LaIrGa (space group Pnma)
functional: r²SCAN
stiffness coefficient c11: 139 GPa
stiffness coefficient c12: 88.9 GPa
stiffness coefficient c13: 82.2 GPa
stiffness coefficient c22: 151 GPa
stiffness coefficient c23: 110 GPa
stiffness coefficient c33: 148 GPa

Cr3NiRh12 (space group P4/mmm)
functional: r²SCAN
stiffness coefficient c11: 374 GPa
stiffness coefficient c12: 174 GPa
stiffness coefficient c13: 174 GPa
stiffness coefficient c33: 374 GPa
stiffness coefficient c44: 182 GPa
stiffness coefficient c66: 183 GPa

Ta3WMo (space group P-1)
functional: r²SCAN
stiffness coefficient c45: 3.0 GPa
stiffness coefficient c46: -0.4 GPa
stiffness coefficient c56: -2.3 GPa

C15H11AgCl3N5O3 (space group P-1)
functional: r2SCAN+rVV10
stiffness coefficient c11: 19.6 GPa
stiffness coefficient c12: 15.2 GPa
stiffness coefficient c13: 21.1 GPa
stiffness coefficient c22: 42.8 GPa
stiffness coefficient c23: 20.4 GPa
stiffness coefficient c33: 47.8 GPa

Hf4MnIn3 (space group P4/mmm)
functional: r²SCAN
stiffness coefficient c11: 195 GPa
stiffness coefficient c12: 49.4 GPa
stiffness coefficient c13: 76.6 GPa
stiffness coefficient c33: 141 GPa
stiffness coefficient c44: 80.1 GPa
stiffness coefficient c66: 40.4 GPa

antiperovskite MgCo3C (space group Pm-3m)
functional: r²SCAN
stiffness coefficient c11: 371 GPa
stiffness coefficient c12: 88.6 GPa
stiffness coefficient c44: 89.3 GPa

Rh2Ga (space group Pnma)
functional: r²SCAN
stiffness coefficient c44: 103 GPa
stiffness coefficient c55: 69.6 GPa
stiffness coefficient c66: 88.7 GPa

Hf2NiGeSi (space group C2/m)
functional: r²SCAN
stiffness coefficient c46: 8.9 GPa

CaLa3Co2O8 (space group Cm)
functional: r2SCAN+U
stiffness coefficient c44: 74.1 GPa
stiffness coefficient c55: 75.4 GPa
stiffness coefficient c66: 74.7 GPa
stiffness coefficient c15: 3.0 GPa
stiffness coefficient c25: -1.2 GPa
stiffness coefficient c35: 4.0 GPa

Sc3Mg2Cu3 (space group Immm)
functional: r²SCAN
stiffness coefficient c11: 112 GPa
stiffness coefficient c12: 49.0 GPa
stiffness coefficient c13: 60.0 GPa
stiffness coefficient c22: 145 GPa
stiffness coefficient c23: 35.3 GPa
stiffness coefficient c33: 109 GPa

Ba2BiInS5 (space group Cmc21)
functional: r2SCAN+rVV10
stiffness coefficient c11: 94.9 GPa
stiffness coefficient c12: 29.3 GPa
stiffness coefficient c13: 38.5 GPa
stiffness coefficient c22: 62.9 GPa
stiffness coefficient c23: 33.5 GPa
stiffness coefficient c33: 61.4 GPa

CoGaCr2O6 (space group R3)
functional: r2SCAN+U
stiffness coefficient c11: 388 GPa
stiffness coefficient c12: 161 GPa
stiffness coefficient c13: 150 GPa
stiffness coefficient c33: 351 GPa
stiffness coefficient c44: 127 GPa
stiffness coefficient c14: -3.3 GPa

RuS3O9 (space group Cc)
functional: r²SCAN
stiffness coefficient c46: -3.6 GPa

Ba8Sb4OF2 (space group I4/mmm)
functional: r2SCAN+rVV10
stiffness coefficient c11: 73.3 GPa
stiffness coefficient c12: 27.1 GPa
stiffness coefficient c13: 20.0 GPa
stiffness coefficient c33: 79.8 GPa
stiffness coefficient c44: 17.2 GPa
stiffness coefficient c66: 28.2 GPa

ScNiAs (space group Pnma)
functional: r²SCAN
stiffness coefficient c11: 225 GPa
stiffness coefficient c12: 83.6 GPa
stiffness coefficient c13: 80.7 GPa
stiffness coefficient c22: 239 GPa
stiffness coefficient c23: 108 GPa
stiffness coefficient c33: 240 GPa

Ca3CrTa3N8 (space group R-3m)
functional: r²SCAN
stiffness coefficient c11: 415 GPa
stiffness coefficient c12: 88.6 GPa
stiffness coefficient c13: 82.0 GPa
stiffness coefficient c33: 340 GPa
stiffness coefficient c44: 108 GPa
stiffness coefficient c14: -20.6 GPa